Computed values

r2SCAN meta-GGA gives the 197Au Mössbauer spectrum of Pd4AuBi2 (space group C2/m) a quadrupole splitting (Au) of 1.20 mm/s, a field gradient Vzz (Au) of 10.0 ×10²¹ V/m² and a field gradient's asymmetry (Au) of 0.92. r2SCAN meta-GGA predicts that 193Ir Mössbauer spectroscopy of monoclinic Fr₃IrF₆ (space group C2/m, #12) has a quadrupole splitting (Ir) of -0.11 mm/s, a field gradient Vzz (Ir) of -0.70 ×10²¹ V/m² and a field gradient's asymmetry (Ir) of 0.31. r2SCAN meta-GGA gives 197Au Mössbauer spectroscopy of monoclinic Ba₃AuIn₂ (space group C2/c, #15) a quadrupole splitting (Au) of -4.13 mm/s, a field gradient Vzz (Au) of -38.6 ×10²¹ V/m² and a field gradient's asymmetry (Au) of 0.22. r²SCAN+rVV10 gives the 197Au Mössbauer spectrum of Rb3AuBi2 (space group C2/c) a quadrupole splitting (Au) of -5.26 mm/s, a field gradient Vzz (Au) of -49.1 ×10²¹ V/m² and a field gradient's asymmetry (Au) of 0.24. r2SCAN meta-GGA gives 193Ir Mössbauer spectroscopy of tetragonal Rh₃Ir₂Pt (space group P4/mmm, #123) a quadrupole splitting (Ir) of 0.02 mm/s. r2SCAN meta-GGA gives 193Ir Mössbauer spectroscopy of rhombohedral Y₄Ir₂Ga (space group R-3m, #166) a quadrupole splitting (Ir) of -0.12 mm/s, a field gradient Vzz (Ir) of -0.75 ×10²¹ V/m² and a field gradient's asymmetry (Ir) of 0.00. r2SCAN meta-GGA gives 193Ir Mössbauer spectroscopy of orthorhombic VRhIr₂ (space group Cmcm, #63) a quadrupole splitting (Ir) of 1.33 mm/s, a field gradient Vzz (Ir) of 7.45 ×10²¹ V/m² and a field gradient's asymmetry (Ir) of 1. r²SCAN+rVV10 predicts that the 197Au Mössbauer spectrum of Pb2AuUS5 (space group Cmc21) has a quadrupole splitting (Au) of -2.54 mm/s, a field gradient Vzz (Au) of -21.9 ×10²¹ V/m² and a field gradient's asymmetry (Au) of 0.77. r2SCAN meta-GGA gives the 197Au Mössbauer spectrum of Au2Ga3 (space group P-3m1) a quadrupole splitting (Au) of 1.37 mm/s, a field gradient Vzz (Au) of 12.9 ×10²¹ V/m² and a field gradient's asymmetry (Au) of 0.00. r2SCAN meta-GGA gives 193Ir Mössbauer spectroscopy of tetragonal TiIrPtGa (space group I-4m2, #119) a quadrupole splitting (Ir) of -0.66 mm/s, a field gradient Vzz (Ir) of -4.30 ×10²¹ V/m² and a field gradient's asymmetry (Ir) of 0.00. r²SCAN+rVV10 predicts that 197Au Mössbauer spectroscopy of tetragonal Rb₂NiAuBr₆ (space group I4/mmm, #139) has a quadrupole splitting (Au) of 0.04 mm/s, a field gradient Vzz (Au) of 0.36 ×10²¹ V/m² and a field gradient's asymmetry (Au) of 0.00. r²SCAN+rVV10 predicts that the 197Au Mössbauer spectrum of Pd3AuBi8 (space group R-3) has a quadrupole splitting (Au) of 0.06 mm/s, a field gradient Vzz (Au) of 0.56 ×10²¹ V/m² and a field gradient's asymmetry (Au) of 0.00. r2SCAN meta-GGA gives 193Ir Mössbauer spectroscopy of monoclinic Ag₂HgIrF₈ (space group P2/m, #10) a quadrupole splitting (Ir) of -6.40 mm/s, a field gradient Vzz (Ir) of -41.0 ×10²¹ V/m² and a field gradient's asymmetry (Ir) of 0.28. r²SCAN+rVV10 gives 193Ir Mössbauer spectroscopy of monoclinic Sr₈IrPd₂ (space group C2/m, #12) a quadrupole splitting (Ir) of 0.67 mm/s, a field gradient Vzz (Ir) of 3.92 ×10²¹ V/m² and a field gradient's asymmetry (Ir) of 0.85. r2SCAN meta-GGA gives the 193Ir Mössbauer spectrum of Ba2IrPtAl4 (space group Amm2) a quadrupole splitting (Ir) of 4.14 mm/s, a field gradient Vzz (Ir) of 26.8 ×10²¹ V/m² and a field gradient's asymmetry (Ir) of 0.07. r2SCAN meta-GGA predicts that 197Au Mössbauer spectroscopy of monoclinic MgAuZn₁₁ (space group C2/m, #12) has a quadrupole splitting (Au) of 0.84 mm/s, a field gradient Vzz (Au) of 7.71 ×10²¹ V/m² and a field gradient's asymmetry (Au) of 0.39. r2SCAN meta-GGA predicts that 197Au Mössbauer spectroscopy of tetragonal Mg₂NiAu₄ (space group I4/mmm, #139) has a quadrupole splitting (Au) of 2.84 mm/s, a field gradient Vzz (Au) of 23.6 ×10²¹ V/m² and a field gradient's asymmetry (Au) of 0.93. r2SCAN meta-GGA gives 197Au Mössbauer spectroscopy of orthorhombic CaYPtAu (space group Amm2, #38) a quadrupole splitting (Au) of 1.68 mm/s, a field gradient Vzz (Au) of 15.2 ×10²¹ V/m² and a field gradient's asymmetry (Au) of 0.49. r2SCAN meta-GGA gives 197Au Mössbauer spectroscopy of monoclinic PdAuF₆ (space group P2₁/c, #14) a quadrupole splitting (Au) of -3.14 mm/s, a field gradient Vzz (Au) of -29.5 ×10²¹ V/m² and a field gradient's asymmetry (Au) of 0.14. r²SCAN+rVV10 predicts that 197Au Mössbauer spectroscopy of hexagonal Tl₂AgAuTe₂ (space group P-6m2, #187) has a quadrupole splitting (Au) of 3.39 mm/s, a field gradient Vzz (Au) of 31.9 ×10²¹ V/m² and a field gradient's asymmetry (Au) of 0.00. r2SCAN meta-GGA predicts that 197Au Mössbauer spectroscopy of orthorhombic LaAuZn₂Ga (space group Imm2, #44) has a quadrupole splitting (Au) of 0.73 mm/s, a field gradient Vzz (Au) of 6.87 ×10²¹ V/m² and a field gradient's asymmetry (Au) of 0.15. r²SCAN+rVV10 gives the 197Au Mössbauer spectrum of Cs2AuNbS4 (space group Fddd) a quadrupole splitting (Au) of -1.51 mm/s, a field gradient Vzz (Au) of -14.2 ×10²¹ V/m² and a field gradient's asymmetry (Au) of 0.17. r2SCAN meta-GGA predicts that 193Ir Mössbauer spectroscopy of monoclinic Ca₈IrAu₂ (space group Cm, #8) has a quadrupole splitting (Ir) of 0.86 mm/s, a field gradient Vzz (Ir) of 4.92 ×10²¹ V/m² and a field gradient's asymmetry (Ir) of 0.90. r2SCAN meta-GGA predicts that 193Ir Mössbauer spectroscopy of tetragonal BaHfIr (space group P4/nmm, #129) has a quadrupole splitting (Ir) of 0.37 mm/s, a field gradient Vzz (Ir) of 2.43 ×10²¹ V/m² and a field gradient's asymmetry (Ir) of 0.00. r2SCAN meta-GGA predicts that 197Au Mössbauer spectroscopy of monoclinic Sr₃CuAu (space group C2/m, #12) has a quadrupole splitting (Au) of -1.43 mm/s, a field gradient Vzz (Au) of -13.3 ×10²¹ V/m² and a field gradient's asymmetry (Au) of 0.33. r2SCAN meta-GGA gives 197Au Mössbauer spectroscopy of monoclinic Pd₂Cu₂AgAu₂ (space group C2/m, #12) a quadrupole splitting (Au) of -0.62 mm/s, a field gradient Vzz (Au) of -5.76 ×10²¹ V/m² and a field gradient's asymmetry (Au) of 0.24. r2SCAN meta-GGA gives 197Au Mössbauer spectroscopy of orthorhombic Zr₂AuZn (space group Amm2, #38) a quadrupole splitting (Au) of 3.73 mm/s, a field gradient Vzz (Au) of 35.0 ×10²¹ V/m² and a field gradient's asymmetry (Au) of 0.18. r2SCAN meta-GGA predicts that the 197Au Mössbauer spectrum of La2Au2Ga3 (space group C2/m) has a quadrupole splitting (Au) of 1.11 mm/s, a field gradient Vzz (Au) of 9.93 ×10²¹ V/m² and a field gradient's asymmetry (Au) of 0.60. r2SCAN meta-GGA predicts that 197Au Mössbauer spectroscopy of tetragonal Ag₂AuAl (space group P4/nmm, #129) has a quadrupole splitting (Au) of 0.22 mm/s, a field gradient Vzz (Au) of 2.05 ×10²¹ V/m² and a field gradient's asymmetry (Au) of 0.00. r2SCAN meta-GGA gives 197Au Mössbauer spectroscopy of trigonal Zr₃Ni₈Au (space group P3m1, #156) a quadrupole splitting (Au) of -0.21 mm/s, a field gradient Vzz (Au) of -2.02 ×10²¹ V/m² and a field gradient's asymmetry (Au) of 0.00. r2SCAN meta-GGA gives 197Au Mössbauer spectroscopy of rhombohedral Mg₄Au₂Ga (space group R-3m, #166) a quadrupole splitting (Au) of -0.08 mm/s, a field gradient Vzz (Au) of -0.74 ×10²¹ V/m² and a field gradient's asymmetry (Au) of 0.00. r2SCAN meta-GGA gives 193Ir Mössbauer spectroscopy of orthorhombic SrIrIn₃ (space group Imma, #74) a quadrupole splitting (Ir) of -0.42 mm/s, a field gradient Vzz (Ir) of -2.69 ×10²¹ V/m² and a field gradient's asymmetry (Ir) of 0.24.